Relaxed structures from a DFT study of CO2 adsorbed on bare Cu(100)

They can include metastable forms and reference structures, such as a clean host or a free molecule. Learned potentials proposed many of the starting structures, and made any amorphous part.

A slab (CCu64O2), relaxed in r2SCAN+rVV10 with the first 32 atoms held:
67
Lattice="10.07 0 0 0 10.07 0 0 0 22" pbc="T T F"
Cu 1.259 1.259 5
Cu 3.776 1.259 5
Cu 6.294 1.259 5
Cu 8.811 1.259 5
Cu 1.259 3.776 5
Cu 3.776 3.776 5
Cu 6.294 3.776 5
Cu 8.811 3.776 5
Cu 1.259 6.294 5
Cu 3.776 6.294 5
Cu 6.294 6.294 5
Cu 8.811 6.294 5
Cu 1.259 8.811 5
Cu 3.776 8.811 5
Cu 6.294 8.811 5
Cu 8.811 8.811 5
Cu 0 0 6.78
Cu 2.518 0 6.78
Cu 5.035 0 6.78
Cu 7.553 0 6.78
Cu 0 2.518 6.78
Cu 2.518 2.518 6.78
Cu 5.035 2.518 6.78
Cu 7.553 2.518 6.78
Cu 0 5.035 6.78
Cu 2.518 5.035 6.78
Cu 5.035 5.035 6.78
Cu 7.553 5.035 6.78
Cu 0 7.553 6.78
Cu 2.518 7.553 6.78
Cu 5.035 7.553 6.78
Cu 7.553 7.553 6.78
Cu 1.261 1.26 8.576
Cu 3.775 1.258 8.58
Cu 6.293 1.259 8.576
Cu 8.809 1.262 8.573
Cu 1.259 3.777 8.576
Cu 3.777 3.775 8.577
Cu 6.294 3.776 8.577
Cu 8.811 3.778 8.577
Cu 1.257 6.293 8.576
Cu 3.779 6.292 8.573
Cu 6.295 6.294 8.576
Cu 8.813 6.295 8.58
Cu 1.259 8.812 8.579
Cu 3.777 8.814 8.577
Cu 6.294 8.812 8.576
Cu 8.811 8.809 8.577
Cu 5.037 0 10.315
Cu 7.553 0.001 10.313
Cu 10.064 0.007 10.301
Cu 0 2.518 10.313
Cu 2.517 2.519 10.314
Cu 5.035 2.518 10.314
Cu 7.553 2.518 10.313
Cu 0.001 5.034 10.315
Cu 2.518 5.035 10.313
Cu 5.035 5.036 10.313
Cu 7.553 5.035 10.314
Cu 2.525 7.546 10.301
Cu 0.004 7.556 10.323
Cu 5.035 7.552 10.313
Cu 7.551 7.553 10.315
Cu 2.515 10.068 10.322
O 0.431 7.984 13.33
C 1.253 8.806 13.339
O 2.074 9.627 13.352

A slab (CCu64O2), relaxed in r2SCAN+rVV10 with the first 32 atoms held:
67
Lattice="10.07 0 0 0 10.07 0 0 0 22" pbc="T T F"
Cu 1.259 1.259 5
Cu 3.776 1.259 5
Cu 6.294 1.259 5
Cu 8.811 1.259 5
Cu 1.259 3.776 5
Cu 3.776 3.776 5
Cu 6.294 3.776 5
Cu 8.811 3.776 5
Cu 1.259 6.294 5
Cu 3.776 6.294 5
Cu 6.294 6.294 5
Cu 8.811 6.294 5
Cu 1.259 8.811 5
Cu 3.776 8.811 5
Cu 6.294 8.811 5
Cu 8.811 8.811 5
Cu 0 0 6.78
Cu 2.518 0 6.78
Cu 5.035 0 6.78
Cu 7.553 0 6.78
Cu 0 2.518 6.78
Cu 2.518 2.518 6.78
Cu 5.035 2.518 6.78
Cu 7.553 2.518 6.78
Cu 0 5.035 6.78
Cu 2.518 5.035 6.78
Cu 5.035 5.035 6.78
Cu 7.553 5.035 6.78
Cu 0 7.553 6.78
Cu 2.518 7.553 6.78
Cu 5.035 7.553 6.78
Cu 7.553 7.553 6.78
Cu 1.262 1.262 8.572
Cu 3.778 1.259 8.576
Cu 6.295 1.258 8.58
Cu 8.809 1.26 8.576
Cu 1.259 3.778 8.576
Cu 3.776 3.776 8.577
Cu 6.294 3.775 8.576
Cu 8.812 3.776 8.577
Cu 1.258 6.295 8.58
Cu 3.775 6.294 8.576
Cu 6.292 6.292 8.572
Cu 8.814 6.293 8.576
Cu 1.26 8.809 8.576
Cu 3.777 8.812 8.577
Cu 6.293 8.814 8.576
Cu 8.812 8.812 8.579
Cu 0.007 0.007 10.301
Cu 2.518 0.001 10.313
Cu 5.034 0 10.314
Cu 0.001 2.518 10.313
Cu 2.517 2.517 10.313
Cu 5.035 2.518 10.314
Cu 7.553 2.519 10.314
Cu 0 5.034 10.314
Cu 2.518 5.035 10.314
Cu 5.035 5.036 10.313
Cu 7.552 5.035 10.313
Cu 7.546 7.546 10.301
Cu 2.519 7.553 10.314
Cu 5.035 7.552 10.313
Cu 10.068 7.556 10.322
Cu 7.556 10.067 10.322
O 9.654 7.979 13.335
C 8.837 8.805 13.342
O 8.021 9.631 13.353

A slab (CCu64O2), relaxed in r2SCAN+rVV10 with the first 32 atoms held:
67
Lattice="10.07 0 0 0 10.07 0 0 0 22" pbc="T T F"
Cu 1.259 1.259 5
Cu 3.776 1.259 5
Cu 6.294 1.259 5
Cu 8.811 1.259 5
Cu 1.259 3.776 5
Cu 3.776 3.776 5
Cu 6.294 3.776 5
Cu 8.811 3.776 5
Cu 1.259 6.294 5
Cu 3.776 6.294 5
Cu 6.294 6.294 5
Cu 8.811 6.294 5
Cu 1.259 8.811 5
Cu 3.776 8.811 5
Cu 6.294 8.811 5
Cu 8.811 8.811 5
Cu 0 0 6.78
Cu 2.518 0 6.78
Cu 5.035 0 6.78
Cu 7.553 0 6.78
Cu 0 2.518 6.78
Cu 2.518 2.518 6.78
Cu 5.035 2.518 6.78
Cu 7.553 2.518 6.78
Cu 0 5.035 6.78
Cu 2.518 5.035 6.78
Cu 5.035 5.035 6.78
Cu 7.553 5.035 6.78
Cu 0 7.553 6.78
Cu 2.518 7.553 6.78
Cu 5.035 7.553 6.78
Cu 7.553 7.553 6.78
Cu 1.259 1.259 8.576
Cu 3.776 1.258 8.577
Cu 6.294 1.258 8.577
Cu 8.812 1.259 8.576
Cu 1.258 3.776 8.575
Cu 3.777 3.776 8.579
Cu 6.293 3.776 8.579
Cu 8.812 3.776 8.575
Cu 1.259 6.294 8.576
Cu 3.776 6.295 8.577
Cu 6.294 6.295 8.577
Cu 8.812 6.294 8.576
Cu 1.258 8.812 8.576
Cu 3.776 8.812 8.576
Cu 6.295 8.812 8.576
Cu 8.812 8.812 8.576
Cu 0 0 10.314
Cu 2.517 0.001 10.313
Cu 7.553 0.001 10.313
Cu 0 2.518 10.314
Cu 2.515 2.519 10.313
Cu 5.035 2.514 10.313
Cu 7.555 2.519 10.313
Cu 0 5.035 10.314
Cu 2.515 5.034 10.312
Cu 5.035 5.039 10.313
Cu 7.555 5.034 10.312
Cu 0 7.553 10.314
Cu 2.517 7.552 10.313
Cu 5.035 7.556 10.312
Cu 7.553 7.552 10.313
Cu 5.035 10.067 10.312
O 5.011 2.63 13.349
C 5.017 3.792 13.342
O 5.023 4.954 13.337

A slab (CCu64O2), relaxed in r2SCAN+rVV10 with the first 32 atoms held:
67
Lattice="10.07 0 0 0 10.07 0 0 0 22" pbc="T T F"
Cu 1.259 1.259 5
Cu 3.776 1.259 5
Cu 6.294 1.259 5
Cu 8.811 1.259 5
Cu 1.259 3.776 5
Cu 3.776 3.776 5
Cu 6.294 3.776 5
Cu 8.811 3.776 5
Cu 1.259 6.294 5
Cu 3.776 6.294 5
Cu 6.294 6.294 5
Cu 8.811 6.294 5
Cu 1.259 8.811 5
Cu 3.776 8.811 5
Cu 6.294 8.811 5
Cu 8.811 8.811 5
Cu 0 0 6.78
Cu 2.518 0 6.78
Cu 5.035 0 6.78
Cu 7.553 0 6.78
Cu 0 2.518 6.78
Cu 2.518 2.518 6.78
Cu 5.035 2.518 6.78
Cu 7.553 2.518 6.78
Cu 0 5.035 6.78
Cu 2.518 5.035 6.78
Cu 5.035 5.035 6.78
Cu 7.553 5.035 6.78
Cu 0 7.553 6.78
Cu 2.518 7.553 6.78
Cu 5.035 7.553 6.78
Cu 7.553 7.553 6.78
Cu 1.251 1.259 8.561
Cu 3.782 1.259 8.562
Cu 6.299 1.259 8.572
Cu 8.812 1.259 8.579
Cu 1.273 3.793 8.593
Cu 3.776 3.795 8.594
Cu 6.284 3.781 8.585
Cu 8.81 3.766 8.563
Cu 1.269 6.294 8.591
Cu 3.765 6.294 8.561
Cu 6.294 6.294 8.56
Cu 8.81 6.294 8.562
Cu 1.273 8.796 8.593
Cu 3.776 8.793 8.594
Cu 6.284 8.807 8.584
Cu 8.809 8.822 8.563
Cu 0.004 0.001 10.309
Cu 2.518 0.025 10.299
Cu 5.034 0 10.304
Cu 7.553 0 10.313
Cu 0.004 2.517 10.31
Cu 2.518 2.494 10.3
Cu 5.035 2.518 10.305
Cu 7.553 2.518 10.313
Cu 7.571 5.032 10.298
Cu 10.036 5.031 10.299
Cu 7.57 7.556 10.297
Cu 10.035 7.558 10.298
Cu 2.475 4.976 10.395
Cu 5.067 5.056 10.357
Cu 5.067 7.533 10.357
Cu 2.474 7.614 10.394
O 3.002 6.298 11.828
C 4.333 6.297 11.895
O 4.995 6.295 12.902

A slab (CCu64O2), relaxed in rev-vdW-DF2 with the first 32 atoms held:
67
Lattice="10.204 0 0 0 10.204 0 0 0 22.2926" pbc="T T F"
Cu 1.276 1.276 5.067
Cu 3.826 1.276 5.067
Cu 6.378 1.276 5.067
Cu 8.928 1.276 5.067
Cu 1.276 3.826 5.067
Cu 3.826 3.826 5.067
Cu 6.378 3.826 5.067
Cu 8.928 3.826 5.067
Cu 1.276 6.378 5.067
Cu 3.826 6.378 5.067
Cu 6.378 6.378 5.067
Cu 8.928 6.378 5.067
Cu 1.276 8.928 5.067
Cu 3.826 8.928 5.067
Cu 6.378 8.928 5.067
Cu 8.928 8.928 5.067
Cu 0 0 6.87
Cu 2.551 0 6.87
Cu 5.102 0 6.87
Cu 7.653 0 6.87
Cu 0 2.551 6.87
Cu 2.551 2.551 6.87
Cu 5.102 2.551 6.87
Cu 7.653 2.551 6.87
Cu 0 5.102 6.87
Cu 2.551 5.102 6.87
Cu 5.102 5.102 6.87
Cu 7.653 5.102 6.87
Cu 0 7.653 6.87
Cu 2.551 7.653 6.87
Cu 5.102 7.653 6.87
Cu 7.653 7.653 6.87
Cu 1.276 1.276 8.686
Cu 3.826 1.275 8.686
Cu 6.378 1.275 8.685
Cu 8.929 1.276 8.686
Cu 1.275 3.827 8.686
Cu 3.826 3.827 8.685
Cu 6.378 3.827 8.685
Cu 8.93 3.827 8.685
Cu 1.276 6.377 8.686
Cu 3.826 6.379 8.685
Cu 6.378 6.379 8.685
Cu 8.929 6.378 8.686
Cu 1.276 8.929 8.686
Cu 3.826 8.929 8.686
Cu 6.378 8.929 8.686
Cu 8.929 8.929 8.686
Cu 0 0 10.447
Cu 2.551 0.001 10.447
Cu 5.102 -0.001 10.446
Cu 7.654 0.001 10.447
Cu 0 2.552 10.448
Cu 2.551 2.552 10.447
Cu 5.102 2.551 10.442
Cu 7.654 2.553 10.445
Cu 0 5.102 10.448
Cu 2.552 5.101 10.447
Cu 5.102 5.103 10.441
Cu 7.654 5.101 10.445
Cu 0 7.653 10.447
Cu 2.551 7.653 10.447
Cu 5.102 7.654 10.446
Cu 7.654 7.653 10.447
O 5.589 2.679 13.726
C 5.604 3.849 13.721
O 5.619 5.019 13.717

A slab (CCu64O2), relaxed in vdW-DF2 with the first 32 atoms held:
67
Lattice="10.6168 0 0 0 10.6168 0 0 0 23.1946" pbc="T T F"
Cu 1.327 1.327 5.271
Cu 3.981 1.327 5.271
Cu 6.636 1.327 5.271
Cu 9.289 1.327 5.271
Cu 1.327 3.981 5.271
Cu 3.981 3.981 5.271
Cu 6.636 3.981 5.271
Cu 9.289 3.981 5.271
Cu 1.327 6.636 5.271
Cu 3.981 6.636 5.271
Cu 6.636 6.636 5.271
Cu 9.289 6.636 5.271
Cu 1.327 9.289 5.271
Cu 3.981 9.289 5.271
Cu 6.636 9.289 5.271
Cu 9.289 9.289 5.271
Cu 0 0 7.148
Cu 2.655 0 7.148
Cu 5.308 0 7.148
Cu 7.963 0 7.148
Cu 0 2.655 7.148
Cu 2.655 2.655 7.148
Cu 5.308 2.655 7.148
Cu 7.963 2.655 7.148
Cu 0 5.308 7.148
Cu 2.655 5.308 7.148
Cu 5.308 5.308 7.148
Cu 7.963 5.308 7.148
Cu 0 7.963 7.148
Cu 2.655 7.963 7.148
Cu 5.308 7.963 7.148
Cu 7.963 7.963 7.148
Cu 1.327 1.328 9.034
Cu 3.981 1.326 9.033
Cu 6.636 1.326 9.033
Cu 9.291 1.327 9.034
Cu 1.327 3.982 9.034
Cu 3.98 3.982 9.033
Cu 6.636 3.982 9.033
Cu 9.292 3.982 9.033
Cu 1.327 6.635 9.034
Cu 3.981 6.637 9.033
Cu 6.636 6.637 9.033
Cu 9.29 6.636 9.034
Cu 1.327 9.29 9.034
Cu 3.981 9.29 9.034
Cu 6.636 9.29 9.035
Cu 9.29 9.29 9.034
Cu 5.308 2.653 10.848
Cu 5.308 5.31 10.849
Cu 0.001 0 10.856
Cu 2.654 0.001 10.856
Cu 5.309 -0.001 10.855
Cu 7.963 0.001 10.856
Cu 0 2.655 10.857
Cu 2.655 2.655 10.857
Cu 7.964 2.656 10.853
Cu 0 5.308 10.857
Cu 2.654 5.308 10.857
Cu 7.964 5.308 10.854
Cu 0 7.963 10.856
Cu 2.654 7.963 10.856
Cu 5.308 7.964 10.855
Cu 7.963 7.962 10.856
O 5.812 2.789 14.244
C 5.795 3.961 14.249
O 5.777 5.133 14.249
